| Compound | Symmetry | Method | Remark | Formation energy referenced to the F-43m phases of BeSe and BeO [meV per atom] |
|---|---|---|---|---|
| Be4SeO3 | P-43m, #215 | WC | doubtful: it includes the strain energy of another functional's geometry | 419.4 |